First-principles data

According to hybrid DFT (HSE06), In3Au4Sn (Im-3m) has an electronic density of states near the Fermi level (within about 0.2 eV) of 0.342 states/eV per atom. At the hybrid DFT (HSE06) level, Ba2 S2 Se1 (Cmc21, #36) shows a computed bandgap of 2.62 eV.